According to r2SCAN, BaSrBiTaO6 [F-43m] has a volume of 15.7 Å³ per atom.
At the r2SCAN+rVV10 level, RuOF2 [Cmc2_1] shows a volume of 11.7 Å³ per atom.
According to r2SCAN, Rh2TiSn intermetallic [Fm-3m] has a volume of 15.7 Å³ per atom.
According to r2SCAN+rVV10, BaH2BO3(OH) [P2_1] has a volume of 9.4 Å³ per atom.
According to r2SCAN+rVV10, magnesium indium telluride (MgIn2Te4) [R-3m] has a volume of 34.2 Å³ per atom.
According to r2SCAN, TlBiF6 [Fm-3m] has a volume of 26.0 Å³ per atom.
According to r2SCAN, Na4SrSeI4 [I4/mmm] has a volume of 32.9 Å³ per atom.
According to PBE, the beryllium cobalt sulfide BeCo2S4 [Fd-3m] has a volume of 14.5 Å³ per atom.